Calculated properties

triclinic Sr8Zn4Ta3SbO20F4 (P1) by HSE06 → calculated band-gap energy 5.36 eV
Ga4AsP3 (P-43m) by HSE06 with spin-orbit coupling → calculated band-gap energy 1.88 eV; vs experiment: GaP0.75As0.25 (alloy, F-43m): band gap = 2.12 eV (300 K, indirect, single-crystal epitaxial film, optical measurement)
cubic Sr6Ca3Sn7Se16 (Pm-3n) by HSE06 → calculated band-gap energy 0.60 eV
rhombohedral BiTi6S13Cl (R3) by HSE06+D3 → calculated band-gap energy 1.48 eV
cubic SrHfF6 (Fm-3m) by HSEsol → calculated band-gap energy 9.42 eV
rhombohedral Sr2MgTeO6 (R-3) by HSE06 → calculated band-gap energy 4.60 eV
triclinic Hf5Mo3O19 (P-1) by HSE06 → calculated band-gap energy 3.16 eV
monoclinic BaMg2Al2TiSi2O12 (C2) by r²SCAN → calculated band-gap energy 4.72 eV
Rb2Sc5MgIr8Ge2 (I4/mmm) by r2SCAN+rVV10 → calculated band-gap energy 0.00 eV
cubic Ni21Ga2B6 (Fm-3m) by r²SCAN → calculated band-gap energy 0.00 eV
tetragonal Nd7O8Te2 (I4mm) by HSE06 (remark: 4f levels left out) → calculated band-gap energy 0.00 eV
monoclinic Na2TiS3 (C2/m) by DD-RSH-CAM → calculated band-gap energy 2.53 eV